First-principles data

Within r²SCAN, CuCdCr₄Se₈ (copper cadmium chromium selenide) (F4̄3m) is found to have a bulk modulus of 75 GPa.
AgScS₂ (silver scandium sulfide) (R3m) was studied in r²SCAN, where its energy above hull equals 0.0 meV/atom, its cohesive energy equals 4.63 eV/atom and its density equals 4.32 g/cm³.
the Y-Al compound Y₅Al₃ (I4/mcm) was studied in r²SCAN, where its absorption of a small sphere in water (400 to 700 nm) equals 22 μm²/μm³ and its absorption of a small sphere in water (700 to 1350 nm) equals 5.8 μm²/μm³.
C₁₄H₁₄CoN₂O₈ (P1̄) was studied in r2SCAN+rVV10 shifted to the HSE06 gap, where its refractive index at long wavelengths equals 1.88, its electronic permittivity equals 3.53, its refractive index at 589 nm equals 1.99, its birefringence at long wavelengths equals 0.679, its birefringence at 589 nm equals 0.869 and its onset of direct absorption at 1 per μm equals 2.69 eV.
CaLa₂Si₂ (calcium lanthanum silicide) (P4/mbm) was studied in r²SCAN, where its bulk modulus equals 59 GPa.
Within r²SCAN, Pd₈Ga₂Sb (palladium gallium antimonide) (C2/m) is found to have a mean Bader basin volume (Pd) of 16.3 Å³, a mean Bader basin volume (Ga) of 11.3 Å³ and a mean Bader basin volume (Sb) of 17.4 Å³.
Within r2SCAN+U, NiSeO₄ (Pmn2₁) is found to have a bulk over shear modulus of 1.75, a longitudinal sound speed of 5.63 km/s, a transverse sound speed of 3.21 km/s, a mean sound speed of 3.57 km/s, a Debye temperature of 471 K and a minimum lattice thermal conductivity of 1.3 W/(m K).
Within r²SCAN, RbCrP₂S₇ (C2) is found to have a distance to the next valence band of its spin of 0.05 eV.
Within r²SCAN, the Zr-Cu compound ZrCu₂ (I4/mmm) is found to have a quadrupole coupling size (Cu) of 18.2 MHz and a highest NQR line (Cu) of 9.08 MHz.
the La-Pt-Ag-Al compound LaPtAgAl₂ (P4/nmm) was studied in r²SCAN, where its plasma frequency equals 4.42 eV, its rms Fermi velocity equals 5.09 ×10⁵ m/s, its resistivity times mean free path equals 13.6 ×10⁻¹⁶ Ω m², its lowest plasma frequency equals 2.86 eV, its highest plasma frequency equals 5.02 eV and its resistivity times mean free path along best axis equals 10.4 ×10⁻¹⁶ Ω m².
Within r²SCAN, LaHfNbN₃ (lanthanum hafnium niobium nitride) (P2₁/m) is found to have a calculated band gap of 0.00 eV.
the La-Ni-Sn compound La₂NiSn₄ (Amm2) was studied in r²SCAN, where its bulk modulus equals 65 GPa.